In on Zn's site next to a vacancy of Zn in wurtzite ZnO in P63mc (charge +1, spin 1, about Cs symmetry, nucleus: Zn with 4 O at 1.94 to 2.00 Å, 2.0 Å from the atom with the most spin, mean of 2 alike, the higher in isotropic coupling's size of 2 such) was studied in HSE06 hybrid DFT, where its eQV_zz/h (⁶⁷Zn) equals 17.3 MHz, its η_EFG equals 0.29, its N↑ − N↓ in the atom's Voronoi cell equals 0.006 electrons, its PAW-sphere s spin population of the atom equals -0.005 electrons, its p-orbital spin population in the atom's PAW sphere equals -0.006 electrons and its d-projected spin magnetization within the atom's PAW sphere equals 0.017 electrons.

Within r²SCAN on HSE06 geometries, a defect pair of substitutional Al on the Zn site and substitutional N on the O site in GaInO₄Zn in P2/m (Ga and Zn ordered in rows, charge +1, spin 1/2, on the O site with 2 Ga and 2 Zn at a mean 2.03 Å, about Cs symmetry, nucleus: Zn with 4 O at 1.93 to 2.03 Å, 2.55 Å from the atom with the most spin) is found to have an eQV_zz/h (⁶⁷Zn) of 8.82 MHz and a N↑ − N↓ in the atom's Voronoi cell of 0.018 electrons.